Computed values

## rhombohedral CaCu2Al (#160), (11-20)-oriented surface, 8.3 Å film
PBEsol results
E_surf: 1.2 J/m²

## Ag2SiAs2 (I-42d), (110) surface, 12.0 Å film
LDA results
remark: doubtful: it includes the strain energy of another functional's geometry
E_surf: 0.6 J/m²

## orthorhombic Cu2GeS3 (#44), (010)-oriented surface, 22.1 Å film
PBEsol results
E_surf: 0.4 J/m²

## Rh3NiB2 (C2/m), (100) surface, 10.9 Å film
r²SCAN results
E_surf: 2.4 J/m²

## monoclinic CsAsH (#12), (010)-oriented surface, 8.5 Å film
r²SCAN+D3(BJ)+SOC results
remark: doubtful: it includes the strain energy of another functional's geometry
E_surf: 0.5 J/m²

## tetragonal VW2Cr3 (#123), (110)-oriented surface, 8.4 Å film
HISS results
remark: doubtful: it includes the strain energy of another functional's geometry
E_surf: 3.9 J/m²

## ScRuIn (I4mm), (110) surface, 11.8 Å film
r²SCAN+D3(BJ) results
E_surf: 1.9 J/m²

## trigonal SrScPt2Ga2 (#164), (11-20)-oriented surface, 8.8 Å film
N12 results
remark: doubtful: it includes the strain energy of another functional's geometry
E_surf: 1.2 J/m²